Compound & Symmetry & Case & Method & Remark & Result \\
\hline
WMoS4 & Pmn21 & - & r²SCAN & - & net spin moment 0.00 Bohr magnetons per atom \\
monoclinic CuV2O6 & P21/c, no. 14 & ion: O, by: vacancy, directions: 1 & r²SCAN (on a learned potential's structures, which DFT didn't relax again where its forces were small, with any size correction from that potential's own relaxations) & here with no correction for the supercell's size & O vacancy migration barrier along the lowest-energy path 0.07 eV \\
monoclinic NaSr6O6(O2) & P21/c, no. 14 & - & r²SCAN & - & enthalpy of formation -2.53 eV/atom \\
tetragonal KSr2Ta4Ru8Sn4 & P4/mmm, no. 123 & - & r²SCAN+rVV10 & - & enthalpy of formation -0.41 eV/atom \\
hexagonal YNb3O6 & P6322, no. 182 & - & r²SCAN & - & modulus of rigidity 108 GPa; tensile modulus 268 GPa \\
triclinic KCa7GaSn6Te7O42 & P1, no. 1 & - & r²SCAN+rVV10 & - & enthalpy of formation -1.99 eV/atom \\
monoclinic AgCu2VO4 & C2/c, no. 15 & - & r²SCAN & - & mean atomic volume 12.7 A^3/atom \\
tetragonal OsIrZnAl2 & I4mm, no. 107 & - & r²SCAN & - & net spin moment 0.00 Bohr magnetons per atom \\
Pd9As8 & Fm-3m & (111) surface & r²SCAN+rVV10 & - & surface formation energy 1.02 J m-2 \\
Zr2N3H2 & R-3m & (0001) surface & r²SCAN+D4 & - & surface formation energy 0.21 J m-2 \\
monoclinic BiAl5Si2Te4 & C2/m, no. 12 & - & r²SCAN+D4 & - & enthalpy of formation -0.24 eV/atom \\
NiMnAl4O9 & Cc & (13-1) surface & r²SCAN+U & may be polar & surface formation energy 1.71 J m-2 \\
ZrTaRu2 & Fm-3m & (331) surface & r²SCAN+rVV10 & - & surface formation energy 2.49 J m-2 \\
tetragonal Ti2Si2AsTe & P4mm, no. 99 & - & r²SCAN & - & bulk modulus B 107 GPa \\
tetragonal RaMgGe & P4/nmm, no. 129 & - & r²SCAN & - & modulus of rigidity 22 GPa; tensile modulus 54 GPa \\
rhombohedral CsHf8Zr4N16 & R-3m, no. 166 & - & GGA-PBEsol & - & modulus of rigidity 34 GPa; tensile modulus 89 GPa \\